The arsenic-iron pair (As_{N}–Fe_{Ga}) in gallium mononitride (GaN) (charge -1, spin 2, about C1 symmetry, nucleus: Ga with 4 N at 1.91 to 1.96 Å, 3.15 Å from the atom with the most spin, mean of 2 alike) was studied in PBEsol on HSE06 geometries, where its nuclear quadrupole coupling constant (NQCC) of gallium-69 equals -12.0 MHz and its net unpaired spin inside the atomic Voronoi polyhedron equals 0.011 electrons.

Within PBEsol on HSE06 geometries, Be on Ga's site next to Be on Ga's site in β-Ga2O3 (C2/m) (charge -1, spin 1/2, on the Ga site with 4 O at a mean 1.84 Å and the Ga site with 4 O at a mean 1.84 Å, about Cs symmetry, nucleus: Ga with 4 O at 1.83 to 1.87 Å, 3.45 Å from the atom with the most spin, mean of 2 alike) is found to have a nuclear quadrupole coupling constant (NQCC) of gallium-69 of 18.1 MHz and a net unpaired spin inside the atomic Voronoi polyhedron of -0.001 electrons.